Simulation summary

* hydroxylated α-cristobalite SiO2(101) (single silanols, 4.9 OH/nm²), C atom (in C3H9OSi; bonded to 3 H and O) of the adsorbed product of the step O-SiMe3* + H2O2 → O-SiMe2(OMe)* + H2O (earlier: SiMe3(NMe2) binds at O-H and loses NMe2 as HNMe2), surface coverage 0.61 nm⁻²: r²SCAN+rVV10 (remark: the product may have lower forms) d(C–H) 1.09 Å, d(C–O) 1.43 Å, height z (z = 0 at the top heavy atom of the adsorbate-free surface) 2.1 Å